DFT results

Q: What does MACE-MPA-0 (machine-learned potential) give for Au3Te6BrCl2 (P1) (remark: doubtful: it includes the strain energy of another functional's geometry)?
A: The E$_{mix}$ (ref. AuTe$_2$Cl and AuTe$_2$Br, both Cm) is 0.491 meV per atom.

Q: What does r²SCAN give for Se substituting for Te in La2PTe (R-3m) (1 in 7)?
A: The cell length a is 4.365 Å, the c-axis length is 22.20 Å, the average nearest-neighbor distance at the 6-coordinate dopant site is 3.202 Å and the relative change in volume per atom is -1.185 %.

Q: What does HISS give for an ordered Cd$_{0.5}$Zn$_{0.5}$O(100) slab (Pna2$_1$) (11.8 Å thick)?
A: The E$_{vac}$ − E$_{VBM}$ is 6.76 eV.

Task: estimate the PBEsol+DMFT result for Ni substituting for Mn in CaMn4Al8 (I4/mmm) (25% Ni).
Answer: largest paramagnetic-state d-shell local moment at long times 2.476 Bohr magnetons and largest instantaneous d-electron local moment 2.879 Bohr magnetons

Q: What does HSE06 give for a neutral Ga antisite on the P site (site 2 of 5) in AsGa$_6$In$_2$P$_7$ (Cm) (32 atoms/cell)?
A: The computed maximum gap around the Fermi energy is 0.666 eV and the computed HOMO-LUMO energy gap ΔE$_{HL}$ is 0.000 eV.

Q: What does HSE06 give for KAgReBr3Cl3 (P1) (remark: doubtful)?
A: The computed energy band gap is 2.45 eV.

Q: What does r2SCAN+rVV10 give for BrN$_3$Pb (Pnma)?
A: The computed maximum gap around the Fermi energy is 2.815 eV and the computed HOMO-LUMO energy gap ΔE$_{HL}$ is 2.815 eV.

Q: What does r2SCAN+D3(BJ) give for Nb substituting for W in SrWGaO5 (C2/c) (1 in 4) (remark: doubtful: it includes the strain energy of another functional's geometry)?
A: The energy of substitution is -2.77 eV.